According to rev-vdW-DF2, an ordered monolayer of the thiol C11H25NS (R-SH → RS* + ½ H2, R = 11-aminoundecyl) on bare Co(0001) (5.44 molecules per nm², 2 per cell) (remark: this kind of calculation missed its lab check; such tilts were far too large) has an average chain tilt angle with respect to the surface normal of 21.5 degrees.
According to rev-vdW-DF2, an ordered monolayer of the carboxylic acid C9H18O2 (R-COOH → RCOO* + H*, R = octyl, H* on a surface anion) on bare AlN(10-10) (4.32 molecules per nm², 2 per cell) (remark: this kind of calculation missed its lab check; such tilts were far too large) has an average chain tilt angle with respect to the surface normal of 36 degrees.